Computed values

Calculations on an H atom (of a hydroxyl; nearest O at 0.989 and 1.78 Å; its O has Zn at 1.98 Å (which has 4 O), Zn at 2.05 Å (4 O), Zn at 2.06 Å (4 O)) at interstitial H (charge +1; as a hydroxyl; nearest metals Zn at 2.3 Å, Zn at 2.4 Å, Zn at 2.8 Å, In at 2.9 Å and Zn at 2.9 Å) in amorphous 4:2:3 indium-gallium-zinc oxide with LAK on r2SCAN geometries (remark: such values missed their lab check, which had only other elements; a learned potential made the glass) yield a ²H quadrupolar coupling constant (C_Q) of 0.220 MHz and an EFG asymmetry parameter η of 0.05.
Calculations on the (V_O–V_Zr) defect complex in monoclinic zirconium(IV) oxide in #14 (charge -1, spin 1/2, on the O site with 3 Zr at a mean 2.09 Å, about C1 symmetry, nucleus: Zr with 7 O at 2.05 to 2.27 Å, 4.63 Å from the atom with the most spin) with r2SCAN on HSE06 geometries (remark: this charge is never the stable one; the isotropic part is numerically unsure by about 3 MHz; the isotropic part lacks core polarization; in a test radical the isotropic part was over 25% off the all-electron value) yield a ⁹¹Zr Fermi contact term A_iso of -2.45 MHz.
Calculations on layered hexagonal GaN doped with 37.5 cat% Sc, held flat (fully relaxed, single Ga30Sc18N48 SQS) with DFT (LDA) (remark: not checked against measurements) yield a total energy difference with respect to the wurtzite phase of 145.9 meV per formula unit.
Calculations on an H atom (of a hydroxyl; nearest O at 0.980 and 1.93 Å; its O has Ga at 1.87 Å (which has 4 O), In at 2.22 Å (6 O)) at interstitial H (charge +1; as a hydroxyl; nearest metals Ga at 2.4 Å, In at 2.7 Å, Ga at 2.8 Å, Zn at 2.9 Å and Ga at 2.9 Å) in low-density a-InGaZnO4 model with ρ = 5.53 g·cm⁻³ with HSE06 on r2SCAN geometries (remark: such values missed their lab check, which had only other elements; a learned potential made the glass) yield a ²H quadrupolar coupling constant (C_Q) of 0.248 MHz and an EFG asymmetry parameter η of 0.06.